Computed values

r2SCAN+rVV10 gives bis(ethylcyclopentadienyl)ruthenium adsorbed on a full inhibitor layer of tris(dimethylamino)(methyl)silane (bound by SiMe(NMe2)3 + H* → SiC5H15N2* + C2H7N; 1.4 per nm²), less one molecule per cell, on amorphous SiO2 with 4.1 OH per nm² (1.45 nm² cell) (remark: not checked against measurements; one patch of a glass that a learned potential made; the slab has a lower form) an energy of molecular adsorption, with negative values meaning bound of -1.16 eV.
optB86b-vdW predicts that a 5-layer stack of MoS2 in AbA BcB CbC BcB AbA stacking (registry given bottom first, anions in caps) (remark: not checked against measurements) has a site-averaged electrostatic potential difference φ_2 − φ_1 (layers indexed bottom to top) of -50.2 mV, a site-averaged electrostatic potential difference φ_3 − φ_2 (layers indexed bottom to top) of -1.4 mV, a site-averaged electrostatic potential difference φ_4 − φ_3 (layers indexed bottom to top) of 1.4 mV and a site-averaged electrostatic potential difference φ_5 − φ_4 (layers indexed bottom to top) of 50.2 mV.